* Ru(acac)2* + O* → Ru(acac)* + CH$_{3}$C(O)$_{2}$CHC(CH$_{3}$)O* on Ru(10$\bar{1}$1), acac: acetylacetonate: harmonic transition-state theory on rev-vdW-DF2 (remark: this method missed its lab check on barriers; close to its periodic image, so may depend on the cell's size; the path may rise further; a much lower path may exist; only an estimate, as no saddle converged) log10 of the reverse rate constant in s⁻¹ at 300 °C, per site at unit coverages -4.7
* elementary step Si$_{2}$H$_{6}$_ad → 2 SiH$_{3}$_ad on Mo(321) with a Si precoverage of 5.4 × 10¹⁴ atoms/cm², supercell area of 1.11 nm²: harmonic transition-state theory on RPBE//rev-vdW-DF2 (remark: an adsorbed state may be short-lived; the barrier may be far too high, as the top wasn't joined to the reactant; no saddle, as the path falls straight to the products; further bonds break past the saddle) log10 of the reverse rate constant in s⁻¹ at 300 °C, per site at unit coverages -2.1
* reaction Ir(MeCp)* → Ir(cyclo[C(CH2)CHCHCHCH])* + H* on Ir(100): harmonic transition-state theory on r2SCAN+rVV10//rev-vdW-DF2 (remark: the same calculation in rev-vdW-DF2 missed its lab check on barriers; an adsorbate's ring lies on the surface, and has nearly left its metal; the barrier may be too low, as DFT didn't follow the whole path) log10 of the reverse rate constant in s⁻¹ at 300 °C, per site at unit coverages 1.8